MoHCp(CO)3 adsorbed on Mo(110) precovered with 9.1 CO per nm², cell cross-section 1.75 nm^2 | r²SCAN+rVV10//rev-vdW-DF2 (remark: the same calculation in rev-vdW-DF2 missed its lab check on clean surfaces) | binding energy to the surface (negative if bound): -4.59 eV